Relaxed structures from a DFT study of F on N's site at the perfect basal screw dislocation in GaN (P63mc)

They can include metastable forms and reference structures, such as a clean host or a free molecule. Learned potentials proposed many of the starting structures, and made any amorphous part.

The defect in the perfect supercell (FGa288N287), relaxed in r2SCAN:
576
Lattice="16.5425 -15.5511 0 16.5425 15.5511 0 0 0 12.7345" pbc="T T T"
N 20.223 -10.994 -0.001
Ga 18.382 -10.363 -0.001
N 12.867 -8.412 -0.001
N 18.381 -8.414 0
Ga 14.704 -7.773 -0.001
N 14.706 -5.822 -0.001
N 25.732 -5.826 -0.001
Ga 18.381 -5.182 -0.001
N 7.356 -3.235 -0.001
N 18.381 -3.231 -0.001
Ga 3.683 -2.611 -0.001
Ga 9.195 -2.596 -0.001
Ga 20.219 -2.594 -0.001
N 9.195 -0.643 0
N 14.706 -0.641 -0.001
N 20.219 -0.642 -0.001
Ga 7.362 -0.002 -0.001
Ga 12.869 -0.004 -0.001
Ga 18.381 -0.004 -0.001
N 18.381 1.949 -0.001
Ga 14.705 2.586 -0.001
N 14.704 4.538 -0.001
N 15.607 -13.577 1.591
Ga 17.462 -12.965 1.591
N 11.948 -11.006 1.591
N 17.462 -11.017 1.591
Ga 15.624 -10.363 1.591
Ga 21.145 -10.356 1.591
N 10.111 -8.416 1.591
N 15.626 -8.414 1.591
N 21.139 -8.409 1.591
Ga 11.947 -7.774 1.591
Ga 17.462 -7.771 1.591
Ga 22.979 -7.773 1.591
N 6.438 -5.828 1.591
N 11.949 -5.823 1.591
N 17.463 -5.821 1.591
N 22.976 -5.822 1.591
Ga 10.111 -5.186 1.591
Ga 15.624 -5.183 1.591
Ga 21.138 -5.184 1.591
Ga 26.65 -5.189 1.591
N 4.598 -3.237 1.59
N 10.112 -3.233 1.591
N 15.625 -3.231 1.591
N 21.137 -3.232 1.591
N 26.65 -3.234 1.591
Ga 6.44 -2.598 1.591
Ga 11.95 -2.595 1.591
Ga 17.462 -2.593 1.591
Ga 22.975 -2.595 1.591
Ga 28.486 -2.599 1.591
N 6.435 -0.642 1.591
N 11.951 -0.642 1.591
N 17.463 -0.641 1.591
N 22.975 -0.642 1.591
N 28.486 -0.641 1.591
F 0.918 -0.306 1.594
Ga 4.609 0.009 1.591
Ga 10.115 -0.004 1.591
Ga 15.625 -0.004 1.591
Ga 21.137 -0.004 1.591
Ga 26.642 -0.003 1.591
Ga 31.959 0.071 1.591
N 10.111 1.949 1.591
N 15.624 1.949 1.591
N 21.138 1.949 1.591
N 4.597 1.958 1.59
N 26.651 1.95 1.59
Ga 6.444 2.594 1.591
Ga 11.95 2.587 1.591
Ga 17.462 2.586 1.591
Ga 22.976 2.586 1.591
Ga 28.484 2.594 1.591
N 6.435 4.545 1.591
N 11.947 4.539 1.591
N 17.462 4.539 1.591
N 22.979 4.539 1.591
Ga 10.111 5.18 1.591
Ga 15.623 5.174 1.591
Ga 21.14 5.173 1.591
Ga 26.65 5.183 1.591
N 10.108 7.133 1.591
N 15.622 7.129 1.591
N 21.143 7.125 1.591
Ga 11.946 7.768 1.591
Ga 17.462 7.758 1.591
Ga 22.979 7.768 1.591
N 11.946 9.723 1.591
N 17.462 9.719 1.591
Ga 15.607 10.321 1.591
Ga 21.144 10.354 1.59
N 15.601 12.286 1.591
Ga 17.462 12.802 1.59
N 18.391 -13.576 3.196
Ga 14.691 -12.935 3.198
N 14.703 -10.994 3.185
N 20.223 -10.994 3.183
Ga 12.861 -10.361 3.183
Ga 18.382 -10.362 3.182
N 12.867 -8.412 3.182
N 18.381 -8.414 3.181
N 23.895 -8.415 3.183
Ga 9.192 -7.779 3.183
Ga 14.704 -7.773 3.182
Ga 20.22 -7.773 3.183
N 9.194 -5.826 3.183
N 14.706 -5.822 3.182
N 20.219 -5.822 3.183
N 25.732 -5.826 3.183
Ga 7.356 -5.19 3.183
Ga 12.868 -5.184 3.183
Ga 18.381 -5.182 3.183
Ga 23.895 -5.185 3.183
N 7.356 -3.235 3.182
N 12.868 -3.232 3.182
N 18.381 -3.231 3.182
N 23.894 -3.233 3.182
N 29.406 -3.235 3.184
Ga 3.683 -2.611 3.182
Ga 9.195 -2.596 3.182
Ga 14.706 -2.594 3.182
Ga 20.219 -2.594 3.182
Ga 25.73 -2.596 3.183
N 3.697 -0.646 3.188
N 9.195 -0.643 3.182
N 14.707 -0.642 3.182
N 20.219 -0.642 3.182
N 25.73 -0.643 3.183
N 31.232 -0.646 3.195
Ga 7.362 -0.002 3.182
Ga 12.869 -0.004 3.182
Ga 18.381 -0.004 3.182
Ga 23.891 -0.004 3.183
Ga 29.372 -0.001 3.199
N 12.867 1.949 3.183
N 18.381 1.949 3.182
N 23.895 1.949 3.183
N 7.355 1.951 3.183
N 29.406 1.952 3.184
Ga 3.699 2.616 3.185
Ga 9.195 2.589 3.183
Ga 14.705 2.586 3.182
Ga 20.219 2.586 3.183
Ga 25.73 2.59 3.183
N 9.191 4.542 3.183
N 14.704 4.538 3.183
N 20.22 4.538 3.183
N 25.734 4.542 3.183
Ga 7.356 5.184 3.183
Ga 12.866 5.175 3.183
Ga 18.382 5.174 3.183
Ga 23.895 5.179 3.183
N 12.863 7.128 3.183
N 18.383 7.129 3.184
N 23.897 7.132 3.183
Ga 9.191 7.772 3.183
Ga 14.701 7.758 3.187
Ga 20.226 7.758 3.183
N 14.698 9.711 3.19
N 20.23 9.712 3.183
Ga 18.39 10.321 3.196
Ga 12.862 10.359 3.183
N 18.393 12.286 3.2
Ga 14.701 12.94 3.186
Ga 1.944 0.071 3.358
N 15.624 -13.593 4.774
Ga 17.454 -12.934 4.791
N 11.948 -11.007 4.775
N 17.461 -10.994 4.777
Ga 15.621 -10.355 4.779
Ga 21.143 -10.36 4.778
N 10.111 -8.417 4.774
N 15.624 -8.408 4.775
N 21.138 -8.411 4.775
Ga 11.947 -7.775 4.775
Ga 17.463 -7.772 4.774
Ga 22.978 -7.775 4.774
N 6.437 -5.827 4.775
N 11.95 -5.823 4.774
N 17.463 -5.822 4.774
N 22.976 -5.823 4.774
Ga 10.112 -5.187 4.774
Ga 15.624 -5.184 4.774
Ga 21.138 -5.184 4.774
Ga 26.649 -5.189 4.775
N 4.6 -3.235 4.775
N 10.112 -3.234 4.774
N 15.625 -3.232 4.774
N 21.137 -3.232 4.774
N 26.648 -3.235 4.775
Ga 6.442 -2.601 4.775
Ga 11.95 -2.595 4.774
Ga 17.462 -2.593 4.774
Ga 22.975 -2.595 4.774
Ga 28.484 -2.601 4.777
N 0.915 -0.646 4.787
N 6.451 -0.646 4.777
N 11.951 -0.642 4.774
N 17.462 -0.641 4.774
N 22.975 -0.642 4.775
N 28.478 -0.646 4.784
Ga 4.631 -0.001 4.794
Ga 10.114 -0.004 4.774
Ga 15.625 -0.004 4.774
Ga 21.137 -0.004 4.774
Ga 26.64 -0.003 4.779
Ga 32.16 0.009 4.782
N 10.111 1.949 4.774
N 15.624 1.949 4.774
N 21.138 1.948 4.774
N 4.6 1.952 4.775
N 26.649 1.95 4.775
Ga 6.443 2.593 4.776
Ga 11.95 2.587 4.775
Ga 17.463 2.585 4.774
Ga 22.975 2.587 4.774
Ga 28.483 2.593 4.778
N 6.435 4.545 4.775
N 11.947 4.54 4.775
N 17.463 4.538 4.775
N 22.978 4.54 4.774
Ga 10.111 5.18 4.775
Ga 15.623 5.172 4.776
Ga 21.139 5.175 4.776
Ga 26.65 5.182 4.775
N 10.108 7.133 4.775
N 15.622 7.124 4.777
N 21.142 7.128 4.777
Ga 11.947 7.769 4.775
Ga 17.46 7.757 4.779
Ga 22.978 7.769 4.775
N 11.945 9.724 4.775
N 17.458 9.711 4.782
Ga 15.622 10.353 4.777
Ga 21.143 10.358 4.776
N 15.623 12.314 4.774
Ga 17.46 12.94 4.776
N 18.382 -13.599 6.367
Ga 14.699 -12.956 6.37
N 14.705 -11.005 6.367
N 20.22 -11.005 6.366
Ga 12.865 -10.366 6.367
Ga 18.384 -10.358 6.369
N 12.868 -8.414 6.366
N 18.382 -8.41 6.367
N 23.895 -8.416 6.366
Ga 9.192 -7.779 6.366
Ga 14.704 -7.772 6.367
Ga 20.221 -7.772 6.367
N 9.194 -5.826 6.366
N 14.706 -5.821 6.366
N 20.219 -5.821 6.366
N 25.731 -5.826 6.367
Ga 7.356 -5.19 6.367
Ga 12.868 -5.184 6.366
Ga 18.381 -5.183 6.366
Ga 23.894 -5.186 6.366
N 7.357 -3.236 6.367
N 12.869 -3.232 6.366
N 18.381 -3.231 6.366
N 23.893 -3.234 6.366
N 29.408 -3.236 6.367
Ga 3.68 -2.601 6.367
Ga 9.196 -2.596 6.367
Ga 14.706 -2.594 6.366
Ga 20.219 -2.594 6.366
Ga 25.73 -2.596 6.367
N 3.679 -0.642 6.366
N 9.199 -0.643 6.367
N 14.707 -0.642 6.366
N 20.218 -0.642 6.366
N 25.728 -0.643 6.369
N 31.246 -0.642 6.364
Ga 1.843 -0.001 6.393
Ga 7.367 -0.003 6.37
Ga 12.87 -0.004 6.366
Ga 18.381 -0.004 6.366
Ga 23.89 -0.003 6.367
Ga 29.404 -0.002 6.369
N 12.868 1.948 6.366
N 18.381 1.948 6.366
N 23.894 1.949 6.366
N 7.356 1.95 6.367
N 29.408 1.951 6.366
Ga 3.681 2.596 6.368
Ga 9.195 2.59 6.367
Ga 14.706 2.586 6.367
Ga 20.219 2.586 6.366
Ga 25.73 2.589 6.367
N 9.191 4.542 6.366
N 14.704 4.538 6.367
N 20.22 4.538 6.367
N 25.734 4.542 6.366
Ga 7.356 5.183 6.367
Ga 12.867 5.178 6.366
Ga 18.382 5.174 6.367
Ga 23.895 5.18 6.366
N 12.865 7.131 6.366
N 18.383 7.127 6.368
N 23.897 7.133 6.366
Ga 9.191 7.772 6.366
Ga 14.704 7.767 6.367
Ga 20.221 7.766 6.367
N 14.703 9.722 6.367
N 20.221 9.722 6.366
Ga 12.864 10.36 6.367
Ga 18.383 10.357 6.367
N 18.382 12.315 6.366
Ga 14.701 12.952 6.367
N 15.624 -13.599 7.958
Ga 17.46 -12.953 7.958
N 11.948 -11.008 7.958
N 17.462 -11.004 7.958
Ga 15.623 -10.363 7.958
Ga 21.141 -10.365 7.958
N 10.111 -8.417 7.958
N 15.624 -8.412 7.958
N 21.138 -8.414 7.958
Ga 11.948 -7.776 7.958
Ga 17.462 -7.771 7.958
Ga 22.977 -7.776 7.958
N 6.436 -5.827 7.958
N 11.95 -5.824 7.958
N 17.462 -5.821 7.958
N 22.975 -5.824 7.958
Ga 10.112 -5.187 7.958
Ga 15.624 -5.182 7.958
Ga 21.138 -5.183 7.958
Ga 26.65 -5.188 7.958
N 4.598 -3.235 7.957
N 10.113 -3.234 7.958
N 15.625 -3.231 7.958
N 21.137 -3.232 7.958
N 26.65 -3.235 7.958
Ga 6.439 -2.598 7.958
Ga 11.951 -2.595 7.958
Ga 17.462 -2.593 7.958
Ga 22.974 -2.595 7.958
Ga 28.487 -2.598 7.958
N 0.911 -0.648 7.958
N 6.439 -0.643 7.958
N 11.953 -0.642 7.958
N 17.463 -0.642 7.958
N 22.973 -0.642 7.958
N 28.488 -0.643 7.958
Ga 4.606 -0.002 7.958
Ga 10.118 -0.003 7.958
Ga 15.625 -0.004 7.958
Ga 21.136 -0.004 7.958
Ga 26.648 -0.003 7.958
Ga 32.16 -0.001 7.958
N 10.112 1.95 7.958
N 15.624 1.948 7.958
N 21.138 1.948 7.958
N 26.651 1.95 7.958
N 4.598 1.951 7.958
Ga 6.438 2.591 7.958
Ga 11.951 2.588 7.958
Ga 17.462 2.585 7.958
Ga 22.974 2.588 7.958
Ga 28.486 2.591 7.958
N 6.434 4.543 7.958
N 11.948 4.541 7.958
N 17.462 4.538 7.958
N 22.977 4.541 7.958
Ga 10.111 5.18 7.958
Ga 15.624 5.176 7.958
Ga 21.139 5.177 7.958
Ga 26.651 5.182 7.958
N 10.109 7.133 7.958
N 15.624 7.13 7.958
N 21.14 7.131 7.958
Ga 11.947 7.77 7.958
Ga 17.462 7.767 7.958
Ga 22.978 7.77 7.958
N 11.945 9.724 7.958
N 17.462 9.723 7.958
Ga 15.623 10.358 7.958
Ga 21.141 10.359 7.958
N 15.622 12.315 7.958
Ga 17.46 12.945 7.958
N 18.382 -13.599 9.549
Ga 14.699 -12.956 9.545
N 14.705 -11.005 9.549
N 20.22 -11.005 9.55
Ga 12.865 -10.366 9.549
Ga 18.384 -10.359 9.547
N 12.868 -8.415 9.549
N 18.382 -8.41 9.549
N 23.895 -8.416 9.55
Ga 9.192 -7.779 9.549
Ga 14.704 -7.772 9.548
Ga 20.221 -7.772 9.549
N 9.194 -5.826 9.549
N 14.706 -5.821 9.549
N 20.219 -5.821 9.55
N 25.731 -5.826 9.549
Ga 7.356 -5.19 9.549
Ga 12.868 -5.184 9.549
Ga 18.381 -5.183 9.55
Ga 23.894 -5.186 9.549
N 7.357 -3.236 9.548
N 12.869 -3.232 9.55
N 18.381 -3.231 9.55
N 23.893 -3.234 9.549
N 29.408 -3.236 9.549
Ga 3.68 -2.601 9.549
Ga 9.196 -2.596 9.549
Ga 14.706 -2.594 9.55
Ga 20.219 -2.594 9.55
Ga 25.73 -2.597 9.549
N 3.679 -0.642 9.55
N 9.199 -0.643 9.548
N 20.218 -0.642 9.55
N 25.728 -0.643 9.547
Ga 1.843 -0.001 9.523
Ga 7.367 -0.003 9.545
Ga 18.381 -0.004 9.55
Ga 23.89 -0.003 9.548
Ga 29.404 -0.002 9.547
N 12.867 1.949 9.55
N 18.381 1.948 9.55
N 23.894 1.949 9.549
N 7.356 1.95 9.548
N 29.408 1.951 9.549
Ga 3.681 2.596 9.548
Ga 9.195 2.59 9.549
Ga 14.706 2.586 9.549
Ga 20.219 2.586 9.549
Ga 25.73 2.589 9.548
N 9.191 4.542 9.55
N 14.704 4.538 9.549
N 20.22 4.538 9.549
N 25.734 4.542 9.549
Ga 7.356 5.183 9.549
Ga 12.867 5.178 9.55
Ga 18.382 5.174 9.548
Ga 23.895 5.18 9.549
N 12.865 7.131 9.549
N 18.383 7.127 9.547
N 23.897 7.133 9.549
Ga 9.191 7.772 9.549
Ga 14.704 7.767 9.549
Ga 20.221 7.766 9.549
N 14.702 9.722 9.548
N 20.221 9.722 9.549
Ga 12.864 10.36 9.549
Ga 18.383 10.357 9.548
N 18.382 12.315 9.549
Ga 14.701 12.952 9.548
N 14.707 -0.642 9.55
N 31.246 -0.642 9.553
Ga 12.87 -0.004 9.55
N 15.624 -13.593 11.142
Ga 17.454 -12.934 11.125
N 11.948 -11.007 11.141
N 17.461 -10.994 11.139
Ga 15.621 -10.355 11.137
Ga 21.143 -10.36 11.138
N 10.111 -8.417 11.141
N 15.624 -8.408 11.14
N 21.138 -8.411 11.14
Ga 11.947 -7.775 11.14
Ga 17.463 -7.772 11.141
Ga 22.978 -7.775 11.141
N 6.438 -5.827 11.141
N 11.95 -5.823 11.141
N 17.463 -5.821 11.142
N 22.976 -5.823 11.142
Ga 10.112 -5.187 11.141
Ga 15.624 -5.184 11.142
Ga 21.138 -5.184 11.141
Ga 26.649 -5.189 11.141
N 4.6 -3.235 11.14
N 10.112 -3.234 11.141
N 15.625 -3.232 11.142
N 21.137 -3.232 11.142
N 26.648 -3.235 11.141
Ga 6.442 -2.601 11.14
Ga 11.95 -2.595 11.141
Ga 17.462 -2.593 11.142
Ga 22.975 -2.595 11.141
Ga 28.484 -2.601 11.138
N 0.915 -0.647 11.13
N 6.45 -0.646 11.139
N 11.951 -0.642 11.142
N 17.462 -0.641 11.142
N 22.975 -0.642 11.141
N 28.478 -0.645 11.132
Ga 4.631 -0.001 11.122
Ga 10.114 -0.004 11.142
Ga 15.625 -0.004 11.142
Ga 21.137 -0.004 11.141
Ga 26.639 -0.003 11.137
Ga 32.16 0.009 11.135
N 10.111 1.949 11.141
N 15.624 1.949 11.141
N 21.138 1.948 11.141
N 4.6 1.952 11.14
N 26.649 1.95 11.14
Ga 6.443 2.593 11.139
Ga 11.95 2.587 11.141
Ga 17.463 2.585 11.141
Ga 22.975 2.587 11.141
Ga 28.483 2.593 11.137
N 6.435 4.545 11.141
N 11.947 4.54 11.141
N 17.463 4.538 11.141
N 22.978 4.539 11.141
Ga 10.111 5.18 11.141
Ga 15.623 5.172 11.14
Ga 21.14 5.175 11.14
Ga 26.65 5.182 11.141
N 10.108 7.133 11.141
N 15.622 7.124 11.139
N 21.142 7.128 11.139
Ga 11.947 7.769 11.141
Ga 17.46 7.757 11.136
Ga 22.978 7.769 11.141
N 11.945 9.724 11.141
N 17.458 9.711 11.134
Ga 15.622 10.353 11.139
Ga 21.143 10.358 11.139
N 15.623 12.314 11.141
Ga 17.46 12.939 11.14
Ga 1.943 0.07 12.56
N 18.391 -13.577 12.719
Ga 14.691 -12.935 12.717
N 14.703 -10.994 12.73
Ga 12.861 -10.361 12.733
N 23.895 -8.415 12.733
Ga 9.192 -7.779 12.733
Ga 20.22 -7.773 12.733
N 9.194 -5.826 12.733
N 20.219 -5.822 12.733
Ga 7.356 -5.19 12.733
Ga 12.868 -5.184 12.733
Ga 23.895 -5.185 12.733
N 12.868 -3.232 12.733
N 23.894 -3.233 12.733
N 29.406 -3.235 12.732
Ga 14.706 -2.594 12.733
Ga 25.73 -2.596 12.733
N 3.696 -0.646 12.729
N 25.73 -0.643 12.732
N 31.231 -0.646 12.721
Ga 23.891 -0.004 12.733
Ga 29.371 -0.001 12.717
N 12.867 1.949 12.733
N 23.895 1.949 12.733
N 7.355 1.951 12.733
N 29.406 1.952 12.731
Ga 3.699 2.616 12.731
Ga 9.195 2.589 12.733
Ga 20.219 2.586 12.733
Ga 25.73 2.59 12.733
N 9.191 4.542 12.733
N 20.22 4.538 12.732
N 25.734 4.542 12.733
Ga 7.356 5.184 12.733
Ga 12.866 5.176 12.733
Ga 18.382 5.174 12.733
Ga 23.895 5.179 12.733
N 12.863 7.128 12.733
N 18.383 7.129 12.732
N 23.897 7.132 12.733
Ga 9.191 7.772 12.733
Ga 14.701 7.758 12.729
Ga 20.226 7.757 12.733
N 14.699 9.711 12.725
N 20.23 9.711 12.733
Ga 18.39 10.321 12.719
Ga 12.862 10.359 12.732
N 18.394 12.286 12.715
Ga 14.701 12.94 12.73
